First-principles data

Compound	Space group	System	experiment	Method	Remark	Result
IrSi2Ti(010) surface	P21/m, no. 11	6.0 Å thick	-	DFT (PBE)	-	work function φ 4.48 eV
gallium niobate (GaNbO4)	I-4m2, no. 119	(100)-oriented surface, 5.7 Å thick	-	DFT (PBEsol)	-	γ_surf 0.81 J m⁻²
nickel (Ni)	-	-	saturation moment per atom = 0.61 μB (fcc, 0 K)	rSCAN	-	total magnetic moment per atom 0.69 μ_B/atom
PdPtSTe	R3m	-	-	optB88-vdW	-	E_form -0.24 eV per atom
Al9Ir2(001) surface	P21/c, no. 14	8.7 Å thick	-	DFT (PBE)	-	mean nearest-neighbour distance 2.499 Å; z_max − z_min of the slab's atomic positions 8.201 Å; minimum interatomic distance 2.455 Å
tantalum pentoxide (Ta2O5)	Cmmm, no. 65	N-on-O substitution (site 2 of 3), x_N = 10%	-	DFT (PBE)	-	cell length a 3.905 Å; lattice parameter b 13.15 Å; cell parameter along the c axis 3.900 Å; average nearest-neighbor distance at the 3-coordinate dopant site 2.097 Å; relative change in volume per atom 1.174 %
S6Sn2Zr	-	nanosheet	-	DFT (PBE)	-	CBM depth below vacuum 5.69 eV
ordered PtGe0.5Si0.5	Pmn21, no. 31	-	-	PET-OMat-S (machine-learned potential)	without LO-TO splitting	top zone-centre optical mode 384 1/cm